First-principles data

We ran HSE06 on CePt2 (space group Fd-3m) and found that its spin contribution to the Ce magnetic moment is 1.00 μ_B.